Computed values

Task: estimate the PBEsol ΔSCF on r2SCAN+rVV10 geometries result for a Cl atom (bonded to Si; accepting 2 H bonds from N; one of 2 alike) of intact adsorbed SiCl4 on AlN(10$\bar{1}$0) with 1 ML of NH$_{2}$ on Al and 1 ML of H on N (1 ML = one per top-layer atom of that element) (coverage 1.08 per nm²) (remark: not checked against measurements).
Answer: core-level Cl 2p3/2 binding-energy shift (relative to Cl bonded to Si in gaseous SiCl4) -4.22 eV

Task: estimate the r2SCAN meta-GGA result for an O atom (bonded to 1 In and 3 Zn; 3.93 Å from the defect) at an O vacancy (charge +2; the missing O was bonded to 4 Zn; nearest metals Zn at 1.9 Å, Zn at 2.1 Å, Zn at 2.4 Å, Zn at 2.9 Å and Zn at 2.9 Å) in a-In-Zn-O (cation ratio In:Zn = 1:3) (remark: such values missed their lab check; a learned potential made the glass).
Answer: quadrupole coupling C_Q of ¹⁷O -1.40 MHz and field-gradient asymmetry η 0.67

Q: What does HSE06+D3(BJ)//r2SCAN+rVV10 give for Sb_4/β-Si$_{3}$N$_{4}$(10$\bar{1}$0) with surface NH$_{2}$ and NH densities of 4.5 and 4.5 nm⁻², respectively (unreacted with the surface) (remark: the same calculation in r2SCAN+rVV10 missed its lab check)?
A: The energy of the heaped or upright form less the flat-lying form is -1.05 eV.

Task: estimate the PBEsol + Landauer transport result for Ti at the Σ9 (221)[1-10] symmetric tilt grain boundary in bcc Mo (substituting for Mo, 1.12 solute atoms per nm²) (remark: the same calculation in r2SCAN missed its lab check on pure metals' clean boundaries; may not be converged).
Answer: specific resistance added to the clean boundary's -0.064 fΩ m², specific resistance 0.782 fΩ m², mean electron reflection probability 49.2 % and Landauer conductance per area 0.6290 ×10¹⁵ S/m²

Q: What does HSE06 on r2SCAN geometries give for an extra Ga atom in amorphous Al3O3N (charge +2, Fermi level at mid-gap, mean over cells' lowest sites) (remark: not checked against measurements; a learned potential made the glass)?
A: The solution energy (against a free Ga atom) is -0.99 eV.

Task: estimate the HSE06 hybrid DFT result for the Vac$_\text{Zn}$-W$_\text{In}$ complex in indium gallium zinc oxide [P2/m] (with its cations ordered, on the In site with 6 O neighbours at a mean 2.19 Å, net spin 0 μB at charge +1 and 1 μB at charge 0) (remark: such barriers missed their lab check, and real ones can be far lower).
Answer: classical capture barrier from the configuration-coordinate curves (electron capture at charge +1) 0.12 eV, Marcus capture barrier (electron capture at charge +1) 0.12 eV, classical capture barrier from the configuration-coordinate curves (hole capture at charge 0) 1.12 eV and Marcus capture barrier (hole capture at charge 0) 0.99 eV

Task: estimate the r2SCAN meta-GGA result for Cl_i in a-In-Zn-O (In:Zn = 2:1) (charge -1, as a chloride ion, with Cl bonded to Zn at 2.51 Å, In at 2.63 Å, In at 2.71 Å) (remark: a learned potential made the glass).
Answer: highest harmonic wavenumber of the defect's atoms, with the host held 232 cm-1 and Bader charge of that Cl -0.67 e

Task: estimate the HISS result for O_i near the SiO$_{2}$/Si-strained Si$_{0.5}$Ge$_{0.5}$(001) interface (1.7 Å into the Si0.5Ge0.5 from interface 1, bonded to 2 Si at charge 0, bonded to 3 Si at charge -2) (remark: one site in one model; a metastable level in HSE06; its depth differs with its charge; the same calculation in HSE06 missed its lab check).
Answer: transition level above valence band of Si0.5Ge0.5 (-1/-2) 0.76 eV